Calculations on monoclinic Rb2Na3LiH6 (space group #5) with r2SCAN+D3(BJ) (remark: doubtful: the cell and its end members may not have kept one structure) yield an energy of mixing ΔE_mix (reference states: RbNa2H3 and RbLi2H3, both in space group Immm) of 11.12 meV/atom.

With WC, we obtain for monoclinic Rb2NaLi3H6 (space group #5) (remark: doubtful: it includes the strain energy of another functional's geometry) an energy of mixing ΔE_mix (reference states: RbNa2H3 and RbLi2H3, both in space group Immm) of 12.38 meV/atom.